{"compound": "ScNbRu2", "space_group": "Pmma, orthorhombic", "method": "r²SCAN", "colour CIELAB (L*)": 80, "colour CIELAB (a*)": 0.00, "colour CIELAB (b*)": 1, "colour CIELAB (C*)": 1}